DFT results

We ran r2SCAN+rVV10 on the (041) face of orthorhombic CdPrRbS3 (space group #63) and found that its surface energy σ is 0.51 J/m². We ran DFT-r2SCAN on the (110) surface of Li3B3Te2O12 (space group Ia-3d) (remark: may be polar) and found that its surface energy σ is 1.06 J/m².